First-principles data

Calculations on Ni substituting for Pt in PtAuAgZn (P4mm) (1 in 8) with HSE12s yield a density of states within about 0.4 eV of the Fermi energy of 0.247 states/eV per atom. Calculations on a neutral Te vacancy (site 7 of 7) in W4STe7 (P3m1) (36-atom cell, from the pure elements) with DFT (LDA) (remark: doubtful: it includes the strain energy of another functional's geometry) yield a formation enthalpy of 3.01 eV.